Simulation summary

Crystal	Space group	Case	Functional	Remark	Result
A-type lanthanum(III) oxide	-	Cr substituting for La (CrLa), charge 0, spin 3/2, about Cs symmetry, nucleus: La with 7 O at 2.34 to 2.74 Å, 3.38 Å from the atom with the most spin, mean of 3 alike	r2SCAN on HSE06 geometries	-	N↑ − N↓ in the atom's Voronoi cell 0.004 electrons
β-gallia	C2/m	Zn-Hf pair (ZnGa–HfGa), charge +1, spin 1/2, on the Ga site with 4 O at a mean 1.84 Å and the Ga site with 6 O at a mean 2.00 Å, about C1 symmetry, nucleus: Ga with 4 O at 1.82 to 1.87 Å, 3.19 Å from the atom with the most spin	r2SCAN on HSE06 geometries	-	N↑ − N↓ in the atom's Voronoi cell -0.003 electrons
w-aluminum nitride	-	Zr-O pair (ZrAl–ON), charge -1, spin 1/2, about Cs symmetry, nucleus: Zr with 1 O at 2.11 Å and 4 N at 2.11 to 2.80 Å, part of the defect and with the most spin	PBEsol on HSE06 geometries	-	N↑ − N↓ in the atom's Voronoi cell 0.455 electrons
4H-SiC	P63mc	Au on Si's site, 4H polytype, charge -2, spin 1/2, on the hexagonal site of Si, about Cs symmetry, nucleus: Si with 4 C at 1.82 to 1.90 Å, 3.1 Å from the atom with the most spin, mean of 4 alike	r2SCAN on HSE06 geometries	-	N↑ − N↓ in the atom's Voronoi cell 0.002 electrons
c-silicon	-	Ni-S pair (Ni_i–S_Si), charge +1, spin 1/2, about C1 symmetry, nucleus: Si with 4 Si at 2.35 to 2.37 Å, 4.79 Å from the atom with the most spin	PBEsol on HSE06 geometries	-	N↑ − N↓ in the atom's Voronoi cell 0.024 electrons
wurtzite gallium(III) nitride	P63mc	Re substituting for Ga (ReGa), charge +2, spin 1, about C3v symmetry, nucleus: Re with 4 N at 1.91 to 1.94 Å, part of the defect and with the most spin	DD-PBE0 on HSE06 geometries	-	N↑ − N↓ in the atom's Voronoi cell 1.345 electrons
bixbyite indium sesquioxide	-	Cd substituting for In (CdIn), charge 0, spin 1/2, on the In site with 6 O at a mean 2.19 Å, about C2 symmetry, nucleus: Cd with 6 O at 2.14 to 2.35 Å, part of the defect, 2.14 Å from the atom with the most spin	PBEsol on HSE06 geometries	-	N↑ − N↓ in the atom's Voronoi cell 0.099 electrons
hexagonal germanium oxide	-	Si-Hf pair (SiGe–HfGe), charge +1, spin 1/2, about C1 symmetry, nucleus: Hf with 4 O at 1.90 to 2.10 Å, part of the defect, 2.1 Å from the atom with the most spin	DD-PBE0 on HSE06 geometries	HSE06, which gave the structure, may spread the hole too far	N↑ − N↓ in the atom's Voronoi cell -0.015 electrons
beta-silicon nitride	-	Re substituting for Si (ReSi), charge 0, spin 1/2, about Cs symmetry, nucleus: Re with 5 N at 1.89 to 2.58 Å, part of the defect and with the most spin	DD-PBE0 on HSE06 geometries	-	N↑ − N↓ in the atom's Voronoi cell 0.709 electrons
ZB indium(III) phosphide	-	vacancy-N pair (VIn–NP), charge -2, spin 1/2, about Cs symmetry, nucleus: In with 4 P at 2.53 to 2.60 Å, 6.37 Å from the atom with the most spin, mean of 2 alike	HSE06	-	N↑ − N↓ in the atom's Voronoi cell 0.007 electrons; Ns↑ − Ns↓ in the atom's PAW sphere 0.002 electrons; Np↑ − Np↓ in the atom's PAW sphere 0.005 electrons; d-orbital spin population in the atom's PAW sphere 0.001 electrons
hafnium dioxide	Pca21	Sr-N pair (SrHf–NO), charge 0, spin 1/2, on the O site with 3 Hf at a mean 2.10 Å, about C1 symmetry, nucleus: Hf with 7 O at 1.99 to 2.66 Å and 1 N at 2.17 Å, 2.17 Å from the atom with the most spin	HSE06	the electron may be partly the host's own	N↑ − N↓ in the atom's Voronoi cell -0.003 electrons; d-orbital spin population in the atom's PAW sphere -0.004 electrons
ordered Hf0.5Zr0.5O2	Pc	Ta-Sr pair (TaHf–SrHf), polar orthorhombic phase, Hf and Zr in alternate (001) planes, charge -2, spin 1/2, about C1 symmetry, nucleus: Sr with 8 O at 2.26 to 3.08 Å, part of the defect, 3.52 Å from the atom with the most spin	HSE06	-	N↑ − N↓ in the atom's Voronoi cell 0.000 electrons